DFT results

When an O atom (bonded to 3 Ga; 2.16 Å from the defect) at an O vacancy (charge +2; the missing O was bonded to 3 Ga; nearest metals Ga at 2.2 Å, Ga at 2.3 Å, Ga at 2.4 Å, Ga at 2.9 Å and Ga at 3.3 Å) in amorphous gallium zinc oxide with an atomic Ga:Zn ratio of 5:1 is calculated with DFT-r2SCAN (remark: not checked against measurements; a learned potential made the glass; without the cell's charged background, about 0.2 eV higher per unit of positive charge; with the core hole its sign may differ), the initial-state O 1s binding energy relative to the average for oxygen in the defect-free film is 0.70 eV and the initial-state O 1s core-level binding energy shift relative to the same atom in the defect-free structure is 0.95 eV.

We ran DFT-PBEsol on F diffusion along the coincidence interface of Cu(111) with N-terminated TiN(111) (matched at 4:3 surface cells, rotated by 30°, TiN strained by -2.4% and -2.4%) (remark: the same calculation in r2SCAN missed its lab check; an idealized interface; some host atoms leave their sites in the lowest form) and found that its activation energy difference relative to bulk diffusion, along the easiest direction is -0.27 eV and its difference between grain-boundary and bulk activation energies plus segregation energy (lowest-barrier direction) is -1.00 eV.

When adsorbed NO on Me-amd-precovered (3.1 nm⁻²) Ru(0001) (1.59 nm² cell, Me-amd: N,N'-dimethylacetamidinate) is calculated with RPBE//rev-vdW-DF2 (remark: the same calculation in rev-vdW-DF2 missed its lab check on clean surfaces; the layer rearranges into a higher form than its reference, and a lower one may exist), the energy of adsorption (negative = exothermic) is -1.78 eV.

When a Si atom (bonded to 3 Cl and Si) of intact adsorbed Si2Cl6 on bare Ge(100), with buckled dimers (p(2×2)) (coverage 0.78 per nm²) is calculated with PBEsol ΔSCF on r2SCAN+rVV10 geometries (remark: its lab check passed, but had no case like this; at best metastable, as a reacted form is lower), the Si 2p3/2 BE (vs. E_vac of the adsorbate-free surface, one-point calibration to experiment) is 106.55 eV.

We ran PBEsol at r2SCAN's lattice on a defect pair of a vacancy on the selenium sublattice and hydrogen at an interstitial site in zinc-blende ZnSe (charge -1, C2v symmetry, local vibrational mode: the 2nd highest of 3, a bend or wag of H across its bonds to Zn and Zn) (remark: the cell may be too small) and found that its harmonic wavenumber for a supercell of 64 lattice sites with single-k-point sampling is 627 1/cm.

We ran rev-vdW-DF2 on the reaction Al(iPr-amd)(C2H5)* → Al(iPr-amd)* + C2H5* on Al/Cu-terminated η2-CuAl(001) (axes b < c < a) (iPr-amd: N,N'-diisopropylacetamidinate) (remark: this method puts whole depositions too far uphill) and found that its energy change of the surface reaction, each species adsorbed on its own is 0.62 eV.

When the reaction Br(g) → Br(surface) on clean InP(110) surface after uptake of 16.3 Br atoms/nm² (1.47 nm² surface cell) is calculated with HSE06//r2SCAN+rVV10 (remark: r2SCAN+rVV10 missed its lab check on metals; a lower structure may exist; a rebuilt layer, which a real surface needn't reach), the mean differential reaction energy over the range from zero to this coverage is -2.14 eV.

We ran DFT-r2SCAN on an osmium atom occupying a silicon lattice site in tungsten disilicide (WSi2) (I4/mmm) and found that its Bader charge on Os is -0.85 e, its magnetic moment on the Os atom is 0 Bohr magnetons, its trace of the relaxation volume tensor is 6.3 Å3, its closest Os-W contact is 2.46 angstrom and its closest Os-Si contact is 2.52 angstrom.

We ran r2SCAN on r2SCAN+rVV10 geometries on an O atom (bonded to H and C, and to Zn of the surface; donating an H bond to O) of intact adsorbed MeOH on bare wurtzite ZnO(10-10) (coverage 0.75 per nm²) and found that its ground-state partial charge on O from Bader analysis is -1.24 e, its net Bader charge of the core-ionized oxygen atom, core-hole charge included is -0.76 e and its increase in the adsorbate's Bader electron population with the core hole (an overestimate of the charge transfer) is 0.22.

When the band of the Si-O stretch of OH bonded to Al and Si (one mode per cell) at the reacting site after the step O-SiMe3* + AlMe2(OiPr) → O-AlMe(OiPr)* + SiMe4 (earlier: SiMe3(NMe2) binds at O-H and loses NMe2 as HNMe2) on α-cristobalite SiO2(101) with 4.9 single silanols per nm² (1.6 nm² cell) is calculated with rev-vdW-DF2 (remark: the product may have lower forms), the mean internuclear distance r of the bonds taking part in the stretch is 1.703 angstrom.

We ran r2SCAN ΔSCF on HSE06 geometries on an Al atom (bonded to 3 O at 1.79 to 1.94 Å; 1.6 Å from the defect's centre; 4.1 Å into the amorphous Al2O3 from the interface) at an O vacancy (charge 0; 3.0 Å into the amorphous Al2O3 from the interface) in a stack of amorphous ZrO2 on an amorphous Al2O3 substrate (remark: atoms' shifts narrowly missed their lab check; one small model of the interface; the frozen core made Al's shifts 12% off in test molecules) and found that its Al 2p core-level shift relative to the same atom in the defect-free structure is -1.21 eV.

We ran rev-vdW-DF2 on the band of the bend of OH bonded to Ga and In (the 2nd highest in wavenumber of 4 such; one mode per cell) at the reacting site after the step O-H* + O-WF5* → (O)2WF4* + HF (earlier: WF6 binds at O-H and loses F as HF) on amorphous InGaZnO4 with 6.9 OH per nm² (1.2 nm² cell) (remark: not checked against measurements; one small patch, and a learned potential made the glass; the product may have lower forms) and found that its IR band intensity per simulation cell (electric field along the surface normal) is 2.1 km/mol.